{"formula": "lithium barium calcium phosphide (Li2BaCaP2)", "sg": "P-3m1, #164", "case": "(11-20) facet, 8.8 Å thick", "xc": "HSE06", "EA [eV]": 1.8}
{"formula": "Cu2HgGeS2Te2", "sg": "Fmm2", "case": "(110) surface, 14.5 Å film", "xc": "SG4", "remark": "doubtful: it includes the strain energy of another functional's geometry", "E_surf [J m-2]": 0.4}
{"formula": "Mg4CuIn intermetallic", "sg": "C2/c, #15", "case": "(001) facet, 9.9 Å thick", "xc": "r2SCAN", "E_vac − E_F [eV]": 3.6}
{"formula": "Br3ClGaOTa", "sg": "P1, #1", "xc": "r2SCAN+rVV10", "remark": "doubtful: it includes the strain energy of another functional's geometry", "E_form [eV per atom]": -1.6}
{"formula": "HfV2Ag2 intermetallic", "sg": "Cmcm, #63", "xc": "HSE06", "average volume per atom [Å³ per atom]": 17}
{"formula": "rubidium lanthanum thallium bromide (RbLaTl2Br6)", "sg": "R3, #146", "xc": "r2SCAN", "calculated width of the largest electronic gap close to E_F [eV]": 3.851, "calculated energy separation between the highest filled and lowest empty states [eV]": 3.851}
{"formula": "Co2Ge5Ni2Si3", "sg": "Cm, #8", "case": "Ge_Si⁰ center (site 2 of 3), 36-atom supercell, elemental reference states", "xc": "BEEF-vdW", "remark": "doubtful: it includes the strain energy of another functional's geometry", "defect formation enthalpy ΔH_f [eV]": 0.3}
{"formula": "yttrium vanadium oxide (YVO4)", "sg": "C2/c, #15", "case": "Na_Y center, site fraction 1/4", "xc": "PBEsol", "remark": "doubtful: it relaxed to a cell whose proportions differ from the given one's by over 8%", "substitution energy [eV]": 9.3}
{"formula": "PtNiCu6", "sg": "C2/m", "case": "neutral Pt-on-Cu antisite (next to 8 Cu, 3 Ni and 1 Pt), 32-atom cell, from the pure elements", "xc": "PET-OMat-S (machine-learned potential)", "defect formation enthalpy ΔH_f [eV]": -0.3}
{"formula": "MgTaRh2 intermetallic", "sg": "I4/mmm, #139", "case": "V_Mg⁰ center, 32-atom supercell, elemental reference states", "xc": "PET-OMat-S (machine-learned potential)", "defect formation enthalpy ΔH_f [eV]": 1.9}
{"formula": "ScHfIrCu intermetallic", "sg": "F-43m, #216", "xc": "PBEsol", "E_form [eV per atom]": -0.6}
{"formula": "C2GeInMo4", "sg": "P-6m2, #187", "xc": "PET-OMat-S (machine-learned potential)", "average volume per atom [Å³ per atom]": 14}
{"formula": "yttrium gallium selenide (Y3GaSe2)", "sg": "Immm, #71", "case": "(010) facet, 5.7 Å thick", "xc": "r2SCAN", "remark": "doubtful", "E_vac − E_F [eV]": 3.3}
{"formula": "Zr2TaGe2", "sg": "P4/mbm", "xc": "AM05", "electronic density of states near the Fermi level (within about 0.4 eV) [states/eV per atom]": 0.496}
{"formula": "titanium hafnium niobium carbide (TiHf5NbC7)", "sg": "Cm, #8", "case": "B_C center (site 2 of 7), site fraction 1/21", "xc": "HSE06", "electronic density of states near the Fermi level (within about 0.4 eV) [states/eV per atom]": 0.139}
{"formula": "ScGaO3", "sg": "P63/mmc", "xc": "PBEsol", "E_form [eV per atom]": -2.5}
{"formula": "Ta3Cu2Al3 intermetallic", "sg": "P3m1, #156", "case": "(11-20) facet, 4.4 Å thick", "xc": "r2SCAN", "electronic density of states near the Fermi level (within about 0.2 eV) [states/eV per atom]": 0.690}
{"formula": "Co2GeNi2Si3", "sg": "Fmm2, #42", "case": "(110) facet, 11.0 Å thick", "xc": "BEEF-vdW", "magnetic moment [μB/atom]": 0.1}
{"formula": "Ta2Al intermetallic", "sg": "I41/amd, #141", "case": "W_Ta center (next to 6 Al and 6 Ta), site fraction 1/16", "xc": "r2SCAN+SOC", "remark": "doubtful: it includes the strain energy of another functional's geometry", "substitution energy [eV]": 0.7}
{"formula": "thallium copper hafnium sulfide (TlCuHfS3)", "sg": "Cmcm, #63", "case": "P_S center (3-fold site), site fraction 1/18", "xc": "r2SCAN", "unit-cell edge length a [Å]": 3.687, "unit-cell parameter b [Å]": 14.35, "unit-cell edge length c [Å]": 9.772, "avg. dopant–NN distance (3 neighbors) [Å]": 2.476, "volume change per atom [%]": 0.378}
{"formula": "IrPt2Ni3Al6 intermetallic", "sg": "P4mm, #99", "case": "V_Pt⁰ center (next to 8 Al, 1 Ni and 5 Pt), 48-atom simulation cell", "xc": "optB86b-vdW", "remark": "doubtful: a reported test of magnetic order or of stability may not show what is said of it", "electronic density of states near the Fermi level (within about 0.4 eV) [states/eV per atom]": 0.368}
{"formula": "niobium molybdenum sulfide (Nb2MoS6)", "case": "2D form", "xc": "WC", "calculated energy gap [eV]": 0.0}
{"formula": "Mg8Ru4AlIn3 intermetallic", "sg": "Imm2, #44", "xc": "PET-OMat-S (machine-learned potential)", "G_VRH [GPa]": 28.28, "E_VRH [GPa]": 75.72, "Γ-point frequency of the computational cell's topmost phonon branch [cm-1]": 312.4, "E_mix (ref. Mg2RuIn and Mg2RuAl, both P63/mmc) [meV per atom]": 6.236, "Poisson's ratio (Hill)": 0.339, "v_L (polycrystal) [km s⁻¹]": 4.706}
{"formula": "strontium manganese nitride (Sr3MnN3)", "sg": "P63/m, #176", "case": "(0001) facet, 10.4 Å thick", "xc": "r2SCAN", "magnetic moment [μB/atom]": 0.3}